DFT-r2SCAN predicts that Co substituting for Al at the Σ3 (112)[1-10] symmetric tilt grain boundary in CsCl-type NiAl (1.24 solute atoms per nm²) has a shortest Co-Ni contact of 2.44 Å, a shortest Co-Al contact of 2.44 Å, an additional expansion perpendicular to the boundary plane vs. the clean boundary of -0.01 Å and a Co dopant magnetic moment of 1.87 μB.